DFT results

r²SCAN+rVV10 predicts that the reaction O-WF5* + Me2NNH2 → O-WF4(NHNMe2)* + HF (co-reactant's ligand exchange; following O-H* + WF6 → O-WF5* + HF; the grafted W is bonded to one O of the surface) on α-cristobalite SiO2(101) with 4.9 single silanols per nm² (1.63 nm² cell) (remark: not checked against measurements) has an energy of adsorption of the unreacted species (exothermic taken as negative) of -1.14 eV, an overall reaction energy ΔE (isolated reactants → isolated products) of -0.20 eV, a net energy change for adsorption plus surface reaction, starting from separated reactants and excluding product desorption of -0.79 eV and an E_des of the gas-phase product of 0.60 eV.